First-principles data

Ti3InN4 in Pm-3m, on the lattice of Zr3InN4
functional: LDA
net magnetic moment: 0.00 μB per atom

BiVSe4 in Cm, pressure: 2 GPa
functional: r2SCAN+rVV10
net magnetic moment: 0.12 μB per atom

Ni3Fe in R-3m
functional: optB86b-vdW
net magnetic moment: 1.05 μB per atom
measured: Ni3Fe (Cu3Au type, Pm-3m): saturation moment per atom 1.2 μB (ordered, approximate)

FeCoNi2 in R-3m, (0001) biaxial strain, ε = -1.5%
functional: LDA (VWN)
net magnetic moment: 1.26 μB per atom